Calculated properties

Nb-doped In2O3 (Ia-3, 9.5×10²⁰ cm⁻³, 3.12% of In sites substituted), neutral dopant in a periodic supercell, site coordinated by 6 O, undoped r2SCAN lattice parameters, site symmetry 2, without SOC
functional: r²SCAN
remark: not checked against measurements; another form is close in energy, and other methods may prefer it
mean energy of the lowest Nb d level in the conduction band (above the valence band edge): 3.60 eV
bottom of the lowest Nb d level in the conduction band (above the valence band edge): 3.49 eV
top of the lowest Nb d level in the conduction band (above the valence band edge): 3.83 eV
filling of the lowest Nb d level in the conduction band: 0.0 %
share on Nb of the lowest Nb d level in the conduction band: 57 %

Al adatom on a freestanding 2H-WSe2 monolayer
functional: rev-vdW-DF2
remark: not checked against measurements
binding energy of the free neutral atom to the sheet (positive if bound): 1.10 eV

bare Ru(0001) versus methylated amorphous SiO2 (a model of SiOCH), with 2.8 Si-CH3 and 1.4 OH per nm², initial uptake of bis(ethylcyclopentadienyl)ruthenium after the inhibitor 3-hexyne (100 Pa; a full layer wherever it stays), precursor at 10 Pa
functional: transition-state theory on r²SCAN+rVV10 (no better than guessing on published processes)
remark: this method missed its lab check on sticking probabilities; first steps on ideal surfaces, not a film's selectivity; one patch of a glass that a learned potential made; the limits are for a further step that takes 1 s or no time; the slab may have a lower form; this approach missed its lab check on selectivity; uptake on Ru(0001) is rough; uptake on SiOCH may be too high
lower limit of log10 of the uptake-rate ratio Ru(0001)/SiOCH at 150 °C: 2.2
log10(uptake rate on Ru(0001) / uptake rate on SiOCH) at 150 °C, upper limit: 6.1

a-In–Ga–Zn–O with cation ratio In:Ga:Zn = 4:1:1, In atom (bonded to 5 O; 2.77 Å from the defect) at an O vacancy (charge +2; the missing O was bonded to 3 In and 1 Zn; nearest metals Zn at 2.1 Å, In at 2.4 Å, In at 2.7 Å, In at 2.8 Å and Ga at 3.2 Å)
functional: LAK on r²SCAN geometries
remark: such values missed their lab check, which had only other elements; a learned potential made the glass; includes a lasting rearrangement of the glass
¹¹⁵In quadrupolar coupling constant C_Q: 243 MHz

the gas-phase reaction AlCl2F → AlCl2 + F
functional: a collision-limit estimate on PBE0-D3(BJ) with Lindemann falloff
remark: not checked against measurements
log10 of the upper-bound first-order rate constant (s⁻¹) at 300 °C under 100 Pa of N2: -41.4

solid Mo(C11H19N2)2(NtBu)2 (C11H19N2 has SMILES CC(C)(C)c1cc(C(C)(C)C)[n-]n1), molecular crystal, space group P21/c, 4 formula units per primitive cell
functional: rev-vdW-DF2
remark: this method missed its lab check on differences between like compounds; this functional's sublimation energies depend on the pseudopotentials
sublimation energy at 0 K without ZPE: 152.7 kJ mol⁻¹
sublimation enthalpy at 298 K, estimated as the static lattice energy magnitude minus 2RT: 147.7 kJ mol⁻¹
static sublimation energy without molecular relaxation: 158.1 kJ mol⁻¹
negative of the intramolecular strain energy in the crystal: -5.4 kJ mol⁻¹

hydroxylated monoclinic HfO2(-111) surface (2.3 terminal OH/nm², 2.3 bridging OH/nm²), C atom (bonded to 2 H, O and C) of intact adsorbed EtOH, adsorbed at an areal density of 0.76/nm²
functional: r²SCAN ΔSCF on r²SCAN+rVV10 geometries
remark: its lab check passed, but had no case like this
binding energy E_b of the carbon 1s level with respect to the vacuum level of the surface without adsorbates (calibrated to one measured line): 291.52 eV

Si(111), with one H on each top Si atom, C atom (in C5H9O2; bonded to 2 C and O) of reacted acetylacetone (enol) (turned into C5H9O2 (with H from the slab, on Si)), coverage 0.87 per nm²
functional: r²SCAN ΔSCF on r²SCAN+rVV10 geometries
remark: not checked against measurements; other products may be lower
C 1s core-electron binding energy shift (ΔCEBE) relative to C attached to O and 2 C in gas-phase 2,4-pentanedione, with bond lengths to heavy atoms of 1.31, 1.38 and 1.49 Å: -2.09 eV
initial-state part of the C 1s shift (relative to C bonded to O and 2 C in gaseous Hacac, 1.31, 1.38 and 1.49 Å from its heavy neighbours): -0.80 eV
final-state (screening) part of the C 1s shift (relative to C bonded to O and 2 C in gaseous Hacac, 1.31, 1.38 and 1.49 Å from its heavy neighbours): -1.29 eV

hydrogen interstitial (H_i) in amorphous Ga-Zn oxide with Ga:Zn = 1:2, charge -1 (hydroxyl), O–Ga bond length 1.99 Å, O–Zn 2.01 and 2.08 Å, H to next O 1.46 Å
functional: r²SCAN
remark: a learned potential made the glass; this method's wavenumbers just missed their lab check
harmonic O–H bond-stretching wavenumber: 2422 1/cm
O–H bond length: 1.033 Å
Q_B(H): 0.64 e

gaseous Ru(allyl)Cl(CO)2⁺, cation of: (allyl)dicarbonylchlororuthenium
functional: ωB97M-V//ωB97X-D3(BJ)
spin multiplicity of the ground state: 2

a-MoO3 with 4.1 OH/nm² (Mo native oxide model), reaction O-H* + MoF6 → O-MoF5* + HF, A = 1.46 nm² per cell
functional: HSE06-D3(BJ)//r²SCAN+rVV10
remark: not checked against measurements; one patch of a glass that a learned potential made
overall reaction energy, separated reactants to separated products: 0.02 eV

excess Sb atom in non-crystalline Si2N2O, net charge +1, Fermi energy at midgap, cell average over ground-state sites
functional: r²SCAN+rVV10 on r²SCAN geometries
remark: not checked against measurements; a learned potential made the glass; the guest binds to a flaw of the glass in some cells
heat of solution relative to bulk Sb: 2.52 eV
solution energy relative to a free Sb atom: -0.27 eV

the gas-phase dissociation 4-MeC6H4NH2 → C7H8N (SMILES Cc1ccc([NH])cc1) + H, parent molecule: 4-methylaniline
functional: B2GP-PLYP-D3(BJ)//ωB97X-D3(BJ)
remark: not checked against measurements; spin-contaminated
bond cleavage energy at 0 K: 3.93 eV

pair of neutral Ni and Zr atoms in vacuum, ΔE = E_pair − ΣE_atom, lowest electronic state identified
functional: scalar-relativistic Hartree-Fock
remark: not checked against measurements
V(r = 0.6 Å): 1000.8 eV
V(r = 0.7 Å): 540.7 eV
V(r = 0.8 Å): 301.9 eV
V(r = 0.9 Å): 176.7 eV
V(r = 1 Å): 107.4 eV
V(r = 1.1 Å): 66.88 eV

the gas-phase reaction YCp3 + NH3 → YCp2(NH2) + CpH
functional: PBE0-D3(BJ)
remark: not checked against measurements; the saddle lies below the separated products; the barrier from the reactants' complex may be much higher
enthalpy of activation at 298 K (one step, relative to separated reactants): 54.9 kJ mol⁻¹
entropy change from separated reactants to the transition state of one step (298 K, 1 bar): -134 J/(mol K)

Ti5Si3 (P63/mcm), Mo migration by the interstitial mechanism
functional: optB86b-vdW on r²SCAN geometries
remark: not checked against measurements; a lower, disordered structure isn't counted; a lower path may be missing
activation energy for migration in the [001] direction: 0.52 eV
highest saddle-point energy along the Mo diffusion path relative to bulk Mo: 2.96 eV
migration barrier for purely interstitial diffusion, without occupying a host lattice site: 0.36 eV

reaction in which water breaks the Si-Cl bond of aqueous SiCl2(OH)-Cl, microsolvated by 3 additional waters, in pure water, associative channel
functional: LC-ωPBE-D3(BJ)/SMD//B3LYP-D4
remark: this method missed its lab check
Gibbs free energy barrier at 25 °C (largest rise from the reactants or any preceding minimum): 40.0 kJ mol⁻¹
base-10 logarithm of the per-bond Eyring rate (s⁻¹) in neat water at 25 °C: 5.8

amorphous Si36O75H6 cell representing SiO2 with one OH per six silicon atoms, reaction Si-O + HF → Si-F + H-O of one molecule with one Si-O bond, attack on the Si of an SiO4 unit at one 1.64 Å bond chosen for a low saddle point, leaving O shared by 2 Si with a bridging angle of 120°
functional: r²SCAN+rVV10
remark: barely checked against measurements; the glass is a bond-switching model; probably about 0.2 eV too low, to judge by coupled cluster on molecules
activation energy relative to the molecule's lowest-energy state next to the bond: 1.02 eV

Si2H6* → 2 SiH3* on F-precovered Mo(110) (10.7 F/nm²), in-plane cell area 1.12 nm²
functional: harmonic transition-state theory on r²SCAN+rVV10//rev-vdW-DF2
remark: the same calculation in rev-vdW-DF2 missed its lab check on clean surfaces' barriers; the layer rearranges into a higher form than its reference, and a lower one may exist; an adsorbed state may be short-lived; the layer has a lower arrangement that the search missed; only an estimate, as no saddle converged; further bonds break past the saddle
log10 of the reverse rate constant in s⁻¹ at 300 °C, per site at unit coverages: -17.3

gas-phase reaction FeCpMe(CO)2 → FeCpMe(CO) + CO
functional: ωB97M-V//PBE0-D3(BJ)
remark: this method missed its lab check; unsure, as CCSD(T) disagrees
bond-breaking enthalpy at 298 K: 110.9 kJ mol⁻¹
ΔG_rxn at 298 K and 1 bar: 56 kJ mol⁻¹
ΔG_rxn at 500 K and 1 bar: 18 kJ mol⁻¹
ΔG_rxn at 700 K and 1 bar: -19 kJ mol⁻¹

gaseous NbO2F, name: fluorodioxoniobium
functional: binary-encounter-Bethe (BEB) theory on Hartree-Fock orbitals with an ωB97M-V threshold
remark: not checked against measurements; Hartree-Fock's electronic state may differ from DFT's
total cross section for ionization by electron impact at 12 eV: 0.0554 Å²
total cross section for ionization by electron impact at 15 eV: 0.427 Å²
total cross section for ionization by electron impact at 20 eV: 1.77 Å²
total cross section for ionization by electron impact at 30 eV: 4.05 Å²
total cross section for ionization by electron impact at 50 eV: 6.26 Å²
total cross section for ionization by electron impact at 70 eV: 7.15 Å²

non-crystalline SiO2 with 4.1 surface OH groups per square nanometer, bis(cyclopentadienyl)ruthenium adsorbed, cell footprint 1.45 nm², gas pressure set to 10 Pa
functional: transition-state theory on ωB97M-V//r²SCAN+rVV10
remark: not checked against measurements; one patch of a glass that a learned potential made; the slab has a lower form
log10(θ) at adsorption-desorption equilibrium for the intact molecule, 250 °C, reactions ignored: -3.5

bilayer of WSSe (S-W-Se from the bottom) on WSSe (Se-W-S from the bottom) in AbA CbC stacking, stacking listed bottom to top, anions in uppercase
functional: optB86b-vdW
remark: not checked against measurements
VBM relative to the vacuum level above: -4.737 eV
CBM energy referenced to the top-surface vacuum level: -3.575 eV

amorphous Al2O3 with 7.2 OH per nm², O atom (in CO2; bonded to C; accepting 2 H bonds from O) of reacted CO2 (turned into CHO3 (with OH from the slab, on Al)), coverage 0.90 per nm²
functional: PBEsol ΔSCF on r²SCAN+rVV10 geometries
remark: one small patch, and a learned potential made the glass; the surface is metastable, as it has a lower form; other products may be lower
binding energy E_b of the oxygen 1s level with respect to the vacuum level of the surface without adsorbates (calibrated to one measured line): 537.34 eV
O 1s relative binding energy (substrate line set to zero): 1.30 eV

NH3 on GaN(0001) carrying F at a 3:4 ratio to the top Ga atoms, intact molecule, surface coverage 0.95 nm^-2
functional: RPBE-D3//r²SCAN+rVV10
remark: not checked against measurements; the slab has an unscreened polarization field; a bond of the surface opens
adsorption energy (negative if bound): -2.39 eV

the aqueous oxidation of the Si-Si bond of Si(SiH3)F2-SiH3 (a cluster model of silicon) by HO2⁻, 3 further explicit waters, etchant at 1 mol/L, multistep oxidation
functional: r²SCAN-D4/SMD//B3LYP-D4
remark: this method missed its lab check; no saddle was found, so a constrained structure stands in for it
Gibbs free energy of the first transition state (Si-O bond formation) relative to the separated reactants at 25 °C: 18.0 kJ mol⁻¹

ZnEt2 adsorbed on Si0.5Ge0.5(100)-(2×1), with one Cl on each dimer atom, intact molecule, surface coverage 0.82 nm^-2
functional: ωB97M-V//r²SCAN+rVV10
remark: not checked against measurements; one random arrangement of the alloy; at best metastable, as a reacted form is lower in r2SCAN+rVV10
adsorption energy (negative if bound): -0.45 eV

polar orthorhombic ZrO2 whose cation sites are 12.5% Gd and 6.25% Ti, with 3.12% of the O sites vacant to compensate, unstressed, one Zr26Gd4Ti2O62 special quasi-random structure, single-domain, long axis labelled 1, positive 3 along the polarization relative to the fluorite parent phase
functional: GGA-PBEsol
remark: not checked against measurements; the polar phase is strongly distorted
stiffness tensor element c44: 67 GPa
stiffness tensor element c55: 60 GPa
stiffness tensor element c66: 78 GPa

gas-phase ligand exchange Ru(C2H5)Cp(CO)2 + SiH3N(CH3)2 → Ru(N(CH3)2)Cp(CO)2 + SiH3CH2CH3
functional: ωB97X-D3(BJ)
entropy of reaction at 298 K and 1 bar: -9.9 J/(mol K)
ZPE contribution to the enthalpy of reaction: -2.8 kJ mol⁻¹

pair of neutral Cs and Tl atoms in vacuum, ΔE = E_pair − ΣE_atom, lowest electronic state identified
functional: scalar-relativistic MP2
remark: not checked against measurements; lacks spin-orbit coupling, which matters here
V(r = 2 Å): 9.750 eV
V(r = 2.2 Å): 4.925 eV
V(r = 2.4 Å): 2.335 eV
V(r = 2.6 Å): 0.946 eV
V(r = 2.8 Å): 0.232 eV
V(r = 3 Å): -0.096 eV

Ruddlesden-Popper-type Sr2TiO4 with lead substituting for 2 of the strontium atoms in 4 formula units, lowest arrangement found, stress-free, space group P-1, the ideal Ruddlesden-Popper cell's axes a ≤ b, single domain at 0 K and fixed strain
functional: GGA-PBEsol
remark: the same calculation in r2SCAN+rVV10 missed its lab check
mean static relative permittivity: 57.6
a-axis static dielectric constant: 97.0
ε_b(0): 49.5
c-axis static κ: 26.2

In2O3 with an amorphous structure, O atom (bonded to 4 In at 2.14 to 2.28 Å) (the higher in coupling of 2 such), defect-free quenched configuration #3
functional: HSE06 on r²SCAN geometries
remark: such values missed their lab check; a learned potential made the glass; the sign means little, as η is near 1
C_Q(¹⁷O): -2.01 MHz